Simulation summary

crystal  symmetry  theory  remark  ω_max(Γ) [1/cm]
LuH2S2Cl  No. 11  MACE-MPA-0 (machine-learned potential)  doubtful: it relaxed to a cell whose proportions differ from the given one's by over 8%; without LO-TO splitting  2533